Calculated properties

* Ba2MgCdZn2Se6 (space group C2/m), +1.6% biaxial strain in the (010) plane: PET-MAD-S 1.6 (machine-learned potential) total energy per atom referenced to zero strain 2.674 meV atom⁻¹, half-trace of the in-plane stress tensor (compression negative) 1.039 GPa
* ScGa$_{2}$AlN$_{4}$ (space group P-4m2), -3% biaxial strain in the (110) plane: MACE-MPA-0 (machine-learned potential) total energy per atom referenced to zero strain 14.24 meV atom⁻¹, half-trace of the in-plane stress tensor (compression negative) -6.635 GPa